formula, symmetry, method, result
K3PmAc2S6, C2/m, r2SCAN+rVV10 shifted to the HSE06 gap, RI (long-wavelength limit) 2.10; high-frequency dielectric constant 4.43; 589 nm refractive index 2.20; birefringence Δn at long wavelengths 0.103; birefringence Δn at 589 nm 0.126; Abbe number 16
C22H18CuN2O18Yb2, P-1, r2SCAN+rVV10 shifted to the HSE06 gap, RI (long-wavelength limit) 1.65; high-frequency dielectric constant 2.71; 589 nm refractive index 1.67; birefringence Δn at long wavelengths 0.211; birefringence Δn at 589 nm 0.245; Abbe number 32
Zn2(O2)F4, Cm, r2SCAN+rVV10 shifted to the HSE06 gap, RI (long-wavelength limit) 1.48; high-frequency dielectric constant 2.18; 589 nm refractive index 1.49; birefringence Δn at long wavelengths 0.068; birefringence Δn at 589 nm 0.070; Abbe number 65
TlSrSbI6, P312, r2SCAN shifted to the HSE06 gap + SOC, RI (long-wavelength limit) 2.35; high-frequency dielectric constant 5.54; 589 nm refractive index 2.70; birefringence Δn at long wavelengths 0.009; birefringence Δn at 589 nm 0.003; direct-transition absorption onset at α = 1 × 10⁴ cm⁻¹ 2.33 eV
ScIn2NpO8, Cmmm, r2SCAN shifted to the HSE06 gap, RI (long-wavelength limit) 2.19; high-frequency dielectric constant 4.78; 589 nm refractive index 2.30; birefringence Δn at long wavelengths 0.173; birefringence Δn at 589 nm 0.184; direct-transition absorption onset at α = 1 × 10⁴ cm⁻¹ 2.52 eV
C6H10CdN4O8S2, P21/c, r2SCAN+rVV10 shifted to the HSE06 gap, RI (long-wavelength limit) 1.67; high-frequency dielectric constant 2.79; 589 nm refractive index 1.69; birefringence Δn at long wavelengths 0.164; birefringence Δn at 589 nm 0.178; Abbe number 45
AlZrSbO6, P42nm, r2SCAN shifted to the HSE06 gap, RI (long-wavelength limit) 1.94; high-frequency dielectric constant 3.75; 589 nm refractive index 1.97; birefringence Δn at long wavelengths 0.104; birefringence Δn at 589 nm 0.109; Abbe number 44
Ba8Sr3CaW4O24, P-1, r2SCAN shifted to the HSE06 gap, RI (long-wavelength limit) 2.03; high-frequency dielectric constant 4.13; 589 nm refractive index 2.08; birefringence Δn at long wavelengths 0.013; birefringence Δn at 589 nm 0.013; Abbe number 28